Simulation summary

| formula | symmetry | case | theory | result |
|---|---|---|---|---|
| AlGaCu2Se4 | I-4, #82 | - | AMSET without the carriers' screening of phonons (r²SCAN's bands fitted to HSE06's, with spin-orbit coupling) | AMSET electron drift mobility at T = 600 K 270 cm²/(V s); maximum n-type power factor at 600 K (AMSET) 7.2 μW/(cm K²); Seebeck coefficient calculated with AMSET at 600 K and an electron concentration of 10¹⁹ cm⁻³ -164 μV/K; maximum n-type thermoelectric figure of merit at 600 K for an assumed κ_L 0.34; electron mobility μ_e at 600 K along the second-highest-mobility axis (AMSET) 263 cm²/(V s); polar optical phonon scattering rate of electrons in the pure crystal at 600 K 36.0 per ps |
| AlCuSeS | I212121, #24 | - | AMSET without the carriers' screening of phonons (r²SCAN's bands fitted to HSE06's, with spin-orbit coupling) | AMSET electron drift mobility at T = 600 K 117 cm²/(V s); maximum n-type power factor at 600 K (AMSET) 8.3 μW/(cm K²); Seebeck coefficient calculated with AMSET at 600 K and an electron concentration of 10¹⁹ cm⁻³ -222 μV/K; maximum n-type thermoelectric figure of merit at 600 K for an assumed κ_L 0.31; electron mobility μ_e at 600 K along the second-highest-mobility axis (AMSET) 117 cm²/(V s); polar optical phonon scattering rate of electrons in the pure crystal at 600 K 53.3 per ps |
| Li2Sn2Se3 | R-3m | temperature: 600, bands: hse06, carriers: electrons, doping: 19 | AMSET without the carriers' screening of phonons (r²SCAN's bands fitted to HSE06's, with spin-orbit coupling) | AMSET electron drift mobility at T = 600 K 36 cm²/(V s); electron mobility μ_e at 600 K along the second-highest-mobility axis (AMSET) 46 cm²/(V s); relative contribution of polar optical phonons to electron scattering in the pure crystal at 600 K 98 %; polar optical phonon scattering rate of electrons in the pure crystal at 600 K 182.9 per ps; μ_e (n = 10¹⁹ cm⁻³, 600 K, AMSET) 32 cm²/(V s); AMSET n-type conductivity at 600 K for n = 10¹⁹ cm⁻³ 51 S/cm |
| MgCdGe2P4 | I-4 | - | AMSET without the carriers' screening of phonons (r²SCAN's bands fitted to HSE06's, with spin-orbit coupling) | AMSET electron drift mobility at T = 600 K 114 cm²/(V s); maximum n-type power factor at 600 K (AMSET) 50.7 μW/(cm K²); Seebeck coefficient calculated with AMSET at 600 K and an electron concentration of 10¹⁹ cm⁻³ -403 μV/K; maximum n-type thermoelectric figure of merit at 600 K for an assumed κ_L 1.45; electron mobility μ_e at 600 K along the second-highest-mobility axis (AMSET) 113 cm²/(V s); polar optical phonon scattering rate of electrons in the pure crystal at 600 K 33.7 per ps |
| BiCd2O6As | Cmc21, #36 | - | AMSET without the carriers' screening of phonons (r²SCAN's bands fitted to HSE06's, with spin-orbit coupling) | AMSET electron drift mobility at T = 600 K 2 cm²/(V s); maximum n-type power factor at 600 K (AMSET) 3.2 μW/(cm K²); Seebeck coefficient calculated with AMSET at 600 K and an electron concentration of 10¹⁹ cm⁻³ -466 μV/K; maximum n-type thermoelectric figure of merit at 600 K for an assumed κ_L 0.17; electron mobility μ_e at 600 K along the second-highest-mobility axis (AMSET) 1 cm²/(V s); polar optical phonon scattering rate of electrons in the pure crystal at 600 K 702.3 per ps |
| Ba2GeP2 | P21/c, #14 | - | AMSET without the carriers' screening of phonons (r²SCAN's bands fitted to HSE06's, with spin-orbit coupling) | AMSET electron drift mobility at T = 600 K 15 cm²/(V s); maximum n-type power factor at 600 K (AMSET) 9.9 μW/(cm K²); Seebeck coefficient calculated with AMSET at 600 K and an electron concentration of 10¹⁹ cm⁻³ -399 μV/K; maximum n-type thermoelectric figure of merit at 600 K for an assumed κ_L 0.45; electron mobility μ_e at 600 K along the second-highest-mobility axis (AMSET) 17 cm²/(V s); polar optical phonon scattering rate of electrons in the pure crystal at 600 K 173.5 per ps |
| HfMgN2 | I41/amd, #141 | - | AMSET without the carriers' screening of phonons (r²SCAN's bands fitted to HSE06's, with spin-orbit coupling) | AMSET electron drift mobility at T = 600 K 64 cm²/(V s); maximum n-type power factor at 600 K (AMSET) 4.3 μW/(cm K²); Seebeck coefficient calculated with AMSET at 600 K and an electron concentration of 10¹⁹ cm⁻³ -209 μV/K; maximum n-type thermoelectric figure of merit at 600 K for an assumed κ_L 0.21; electron mobility μ_e at 600 K along the second-highest-mobility axis (AMSET) 88 cm²/(V s); polar optical phonon scattering rate of electrons in the pure crystal at 600 K 95.5 per ps |
| cadmium selenide | P3221, #154 | - | AMSET without the carriers' screening of phonons (r²SCAN's bands fitted to HSE06's, with spin-orbit coupling) | AMSET electron drift mobility at T = 600 K 80 cm²/(V s); maximum n-type power factor at 600 K (AMSET) 2.3 μW/(cm K²); Seebeck coefficient calculated with AMSET at 600 K and an electron concentration of 10¹⁹ cm⁻³ -136 μV/K; maximum n-type thermoelectric figure of merit at 600 K for an assumed κ_L 0.12; electron mobility μ_e at 600 K along the second-highest-mobility axis (AMSET) 79 cm²/(V s); polar optical phonon scattering rate of electrons in the pure crystal at 600 K 175.4 per ps |
| BeHg2Te3 | Cmc21, #36 | - | AMSET without the carriers' screening of phonons (r²SCAN's bands fitted to HSE06's, with spin-orbit coupling) | AMSET electron drift mobility at T = 600 K 279 cm²/(V s); Seebeck coefficient calculated with AMSET at 600 K and an electron concentration of 10¹⁹ cm⁻³ -116 μV/K; electron mobility μ_e at 600 K along the second-highest-mobility axis (AMSET) 276 cm²/(V s); polar optical phonon scattering rate of electrons in the pure crystal at 600 K 58.2 per ps; relative contribution of polar optical phonons to electron scattering in the pure crystal at 600 K 96 %; ratio of the maximum n-type power factor along the best axis to the worst-axis power factor at the same carrier concentration (AMSET, 600 K) 2.5 |
| yttrium(III) telluride | Fddd, #70 | - | AMSET without the carriers' screening of phonons (r²SCAN's bands fitted to HSE06's, with spin-orbit coupling) | AMSET electron drift mobility at T = 600 K 29 cm²/(V s); maximum n-type power factor at 600 K (AMSET) 14.2 μW/(cm K²); Seebeck coefficient calculated with AMSET at 600 K and an electron concentration of 10¹⁹ cm⁻³ -370 μV/K; maximum n-type thermoelectric figure of merit at 600 K for an assumed κ_L 0.57; electron mobility μ_e at 600 K along the second-highest-mobility axis (AMSET) 29 cm²/(V s); polar optical phonon scattering rate of electrons in the pure crystal at 600 K 169.1 per ps |
| chalcopyrite CuBS2 | - | temperature: 600, carriers: electrons, doping: 19 | AMSET, without screening, in r²SCAN with spin-orbit coupling | AMSET electron drift mobility at T = 600 K 133 cm²/(V s); Seebeck coefficient calculated with AMSET at 600 K and an electron concentration of 10¹⁹ cm⁻³ -313 μV/K; maximum n-type power factor at 600 K (AMSET) 34.0 μW/(cm K²) |
| Ge3P4 | P-43m, #215 | - | AMSET without the carriers' screening of phonons (r²SCAN's bands fitted to HSE06's, with spin-orbit coupling) | AMSET electron drift mobility at T = 600 K 335 cm²/(V s); maximum n-type power factor at 600 K (AMSET) 48.3 μW/(cm K²); Seebeck coefficient calculated with AMSET at 600 K and an electron concentration of 10¹⁹ cm⁻³ -319 μV/K; maximum n-type thermoelectric figure of merit at 600 K for an assumed κ_L 1.44; electron mobility μ_e at 600 K along the second-highest-mobility axis (AMSET) 335 cm²/(V s); polar optical phonon scattering rate of electrons in the pure crystal at 600 K 13.9 per ps |
| In2Ag2Te3S | C2, #5 | - | AMSET without the carriers' screening of phonons (r²SCAN's bands fitted to HSE06's, with spin-orbit coupling) | AMSET electron drift mobility at T = 600 K 300 cm²/(V s); Seebeck coefficient calculated with AMSET at 600 K and an electron concentration of 10¹⁹ cm⁻³ -136 μV/K; electron mobility μ_e at 600 K along the second-highest-mobility axis (AMSET) 287 cm²/(V s); polar optical phonon scattering rate of electrons in the pure crystal at 600 K 42.9 per ps; relative contribution of polar optical phonons to electron scattering in the pure crystal at 600 K 94 %; AMSET n-type conductivity at 600 K for n = 10¹⁹ cm⁻³ 309 S/cm |
| Ag2MgSiTe4 | I-42m | - | AMSET without the carriers' screening of phonons (r²SCAN's bands fitted to HSE06's, with spin-orbit coupling) | AMSET electron drift mobility at T = 600 K 141 cm²/(V s); maximum n-type power factor at 600 K (AMSET) 7.3 μW/(cm K²); Seebeck coefficient calculated with AMSET at 600 K and an electron concentration of 10¹⁹ cm⁻³ -215 μV/K; maximum n-type thermoelectric figure of merit at 600 K for an assumed κ_L 0.33; electron mobility μ_e at 600 K along the second-highest-mobility axis (AMSET) 144 cm²/(V s); polar optical phonon scattering rate of electrons in the pure crystal at 600 K 48.0 per ps |
| wurtzite-stannite copper cadmium germanium sulfide | Pmn21, #31 | - | AMSET without the carriers' screening of phonons (r²SCAN's bands fitted to HSE06's, with spin-orbit coupling) | AMSET electron drift mobility at T = 600 K 136 cm²/(V s); maximum n-type power factor at 600 K (AMSET) 6.0 μW/(cm K²); Seebeck coefficient calculated with AMSET at 600 K and an electron concentration of 10¹⁹ cm⁻³ -191 μV/K; maximum n-type thermoelectric figure of merit at 600 K for an assumed κ_L 0.29; electron mobility μ_e at 600 K along the second-highest-mobility axis (AMSET) 138 cm²/(V s); polar optical phonon scattering rate of electrons in the pure crystal at 600 K 55.8 per ps |
| GaCuSeS | I212121, #24 | - | AMSET without the carriers' screening of phonons (r²SCAN's bands fitted to HSE06's, with spin-orbit coupling) | AMSET electron drift mobility at T = 600 K 226 cm²/(V s); maximum n-type power factor at 600 K (AMSET) 6.8 μW/(cm K²); Seebeck coefficient calculated with AMSET at 600 K and an electron concentration of 10¹⁹ cm⁻³ -170 μV/K; maximum n-type thermoelectric figure of merit at 600 K for an assumed κ_L 0.33; electron mobility μ_e at 600 K along the second-highest-mobility axis (AMSET) 226 cm²/(V s); polar optical phonon scattering rate of electrons in the pure crystal at 600 K 40.1 per ps |